Computed values

## Cd-substituted wurtzite ZnS (25% cation-site substitution), stress-free, one quasi-random Zn36Cd12S48 cell, single domain
LDA results
remark: not checked against measurements
piezoelectric strain coefficient d$_{33}$: 3.4 pm/V
piezoelectric strain coefficient d$_{31}$: -2.0 pm/V
piezoelectric strain coefficient d$_{15}$: -5.3 pm/V
thin-film piezoelectric coefficient d33,f along c, substrate-clamped: 1.92 pm/V

## Ca-substituted wurtzite ZnO (8.33% cation-site substitution), stress-free, one quasi-random Zn44Ca4O48 cell, single domain
LDA results
remark: the same calculation in r2SCAN+rVV10 missed its lab check
piezoelectric strain coefficient d$_{33}$: 16.9 pm/V
piezoelectric strain coefficient d$_{31}$: -7.9 pm/V
piezoelectric strain coefficient d$_{15}$: -13.7 pm/V
thin-film piezoelectric coefficient d33,f along c, substrate-clamped: 7.35 pm/V

## charge-compensated Al/Si co-doped polar orthorhombic HfO$_2$ (Pca2_1) with Al on 6.25% and Si on 3.12% of cation sites and vacancies on 1.56% of O sites, stress-free, one quasi-random Hf29Al2SiO63 cell, single domain, axis 1 the long one and 3 along the polarization as counted from fluorite
LDA results
remark: not checked against measurements; uncertain, as one strain is very soft
piezoelectric strain coefficient d$_{33}$: -2.1 pm/V
piezoelectric strain coefficient d$_{31}$: -1.8 pm/V
piezoelectric strain coefficient d$_{32}$: -3.7 pm/V
piezoelectric strain coefficient d$_{15}$: -9.4 pm/V
piezoelectric strain coefficient d$_{24}$: 13.0 pm/V

## polar orthorhombic (Pca21) Hf0.5Zr0.5O2 with Y on 6.25% of the cation sites, compensating vacancies on 1.56% of the O sites and uncompensated vacancies on 1.56% of the O sites, stress-free, one quasi-random Hf15Zr15Y2O62 cell, single domain, axis 1 the long one and 3 along the polarization as counted from fluorite
LDA results
remark: not checked against measurements
piezoelectric strain coefficient d$_{33}$: -3.9 pm/V
piezoelectric strain coefficient d$_{31}$: 0.1 pm/V
piezoelectric strain coefficient d$_{32}$: -2.6 pm/V
piezoelectric strain coefficient d$_{15}$: -1.4 pm/V
piezoelectric strain coefficient d$_{24}$: 7.7 pm/V
thin-film piezoelectric coefficient d33,f along c, substrate-clamped: -4.75 pm/V

## wurtzite GaN with Li on 4.17% of the cation sites and Si on 8.33% of the cation sites, stress-free, one quasi-random Ga42Si4Li2N48 cell, single domain
LDA results
remark: the same calculation in r2SCAN+rVV10 missed its lab check
piezoelectric strain coefficient d$_{33}$: 2.8 pm/V
piezoelectric strain coefficient d$_{31}$: -1.5 pm/V
piezoelectric strain coefficient d$_{15}$: -3.3 pm/V
thin-film piezoelectric coefficient d33,f along c, substrate-clamped: 2.09 pm/V

## Ta-doped polar orthorhombic (Pca2_1) HfO$_2$ with Ta on 12.5% of the cation sites and compensating vacancies on 3.12% of the cation sites, stress-free, one quasi-random Hf27Ta4O64 cell, single domain, axis 1 the long one and 3 along the polarization as counted from fluorite
HSE06 results
remark: not checked against measurements
piezoelectric strain coefficient d$_{33}$: -1.5 pm/V
piezoelectric strain coefficient d$_{31}$: -6.1 pm/V
piezoelectric strain coefficient d$_{32}$: -2.3 pm/V
piezoelectric strain coefficient d$_{15}$: -3.9 pm/V
piezoelectric strain coefficient d$_{24}$: 3.8 pm/V
thin-film piezoelectric coefficient d33,f along c, substrate-clamped: -3.69 pm/V

## Na/Al co-substituted wurtzite ZnO with cation-site fractions of 16.7% Na and 16.7% Al, stress-free, one quasi-random Zn32Na8Al8O48 cell, single domain
HSE06 results
remark: the same calculation in r2SCAN+rVV10 missed its lab check
piezoelectric strain coefficient d$_{33}$: 10.9 pm/V
piezoelectric strain coefficient d$_{31}$: -5.0 pm/V
piezoelectric strain coefficient d$_{15}$: -9.0 pm/V
thin-film piezoelectric coefficient d33,f along c, substrate-clamped: 5.88 pm/V

## Ca/Si co-substituted wurtzite Al$_{0.67}$Sc$_{0.33}$N with cation-site fractions of 8.33% Ca and 8.33% Si, stress-free, one quasi-random Al24Sc16Si4Ca4N48 cell, single domain
r2SCAN+rVV10 results
remark: this method missed its lab check
piezoelectric strain coefficient d$_{33}$: 24.5 pm/V
piezoelectric strain coefficient d$_{31}$: -9.0 pm/V
piezoelectric strain coefficient d$_{15}$: -2.9 pm/V
thin-film piezoelectric coefficient d33,f along c, substrate-clamped: 12.68 pm/V